crystal  symmetry  method  result
Ba$_7$In$_3$N$_2$  Cmmm, #65  DFT-r2SCAN  nitrogen electric field gradient (V$_{zz}$) -0.63 ×10²¹ V/m²; electric field gradient asymmetry η at the nitrogen nucleus 0.31; N NQCC (absolute value) 0.309 MHz; highest nuclear quadrupole resonance frequency of nitrogen 0.256 MHz
GaAm$_3$O$_6$  Cmc2$_1$, #36  r²SCAN shifted to the HSE06 gap  a-axis refractive index at 589 nm 2.41; b-axis refractive index at 589 nm 2.35; refractive index n$_c$ at 589 nm 2.38
Ca2MnRh2  C2/c  r²SCAN + spin-orbit coupling  magnetocrystalline anisotropy constant 0.34 MJ/m³; magnetocrystalline energy 0.22 meV per magnetic atom
Hf$_2$PdZn$_6$  P$\bar{3}$m1, #164  DFT-r2SCAN  density of states at the Fermi level with spin-orbit coupling 0.52 per eV per atom
TlSe-type InGaSe$_2$  -  r²SCAN+rVV10  unscreened Drude plasma energy 1.69 eV; smallest principal value of unscreened ħω_p 1.34 eV; lowest plasmon energy ħω_pl 14.64 eV; solar-weighted absorptance of an optically thick sample 68 %; visible transmittance T$_{vis}$ at a film thickness of 10 nm 54 %; hyperbolic bandwidth 0.00 eV
Cs$_2$La$_2$PaS$_6$  C2/m, #12  r²SCAN+rVV10  energy separation between the spin-up and spin-down valence band maxima 2.30 eV; absolute difference between majority- and minority-spin CBM energies 0.07 eV
Zr$_3$Ni$_2$AuAl$_3$  P$\bar{6}$2m, #189  DFT-r2SCAN  density of states at the Fermi level 0.48 per eV per atom
Ti$_{11}$Rh$_9$Pt$_4$  Cmmm, #65  DFT-r2SCAN  magnetic polarization J 0.043 T; DOS spin polarization at E$_F$ -7 %
KCr5Te8  C2/m  r²SCAN+rVV10  modulus of rigidity (G) 20.7 GPa; E 52.8 GPa; Poisson's ratio 0.27; crystal density 5.82 g/cm³; bulk modulus B 38.0 GPa; A^U 0.40
MgPtSi  Pnma, #62  DFT-r2SCAN  C$_{abs}$/V of a small sphere in water (400–700 nm) 22 μm²/μm³; C$_{abs}$/V of a small sphere in water (700–1350 nm) 4.9 μm²/μm³
O1-CoO$_2$  -  r²SCAN+U+rVV10  electron band mass 4.20 mₑ
Sr3Ir2H12  P-3m1  r²SCAN shifted to the HSE06 gap  absorption threshold for vertical transitions at α = 1 μm⁻¹ 4.89 eV; computed offset of the absorption onset above the band gap 0.12 eV; absorption threshold for vertical transitions at α = 10 μm⁻¹ 5.41 eV; direct absorption coefficient at 589 nm 0.00 per μm; ideal solar cell efficiency for a 0.5 μm thick absorber with direct absorption only 0.0 %
Pd$_2$Zn$_3$In  P6/mmm, #191  DFT-r2SCAN  modulus of rigidity (G) 31.6 GPa; E 87.0 GPa; Poisson's ratio 0.38; crystal density 8.98 g/cm³; bulk modulus B 115 GPa; A^U 1.4
BiTiSbO6  P312  DFT-r2SCAN  per-atom electron population of the occupied Sb(5s) states 0.7; Sb 5s-band center vs. VBM (occupied states) -8.29 eV; per-atom electron population of the occupied Sb(5p) states 1.0; Sb 5p-band center vs. VBM (occupied states) -5.25 eV; per-atom electron population of the occupied O(2p) states 5.0; O 2p-band center vs. VBM (occupied states) -3.11 eV
La$_4$RhPt$_2$  C2/m, #12  DFT-r2SCAN  unscreened Drude plasma energy 3.17 eV; smallest principal value of unscreened ħω_p 3.05 eV; lowest plasmon energy ħω_pl 11.24 eV; solar-weighted absorptance of an optically thick sample 47 %; visible transmittance T$_{vis}$ at a film thickness of 10 nm 32 %; hyperbolic bandwidth 0.00 eV
Zr$_2$MnAl$_3$  P6$_3$/mmc, #194  DFT-r2SCAN  ρλ along the worst axis 49.5 ×10⁻¹⁶ Ω m²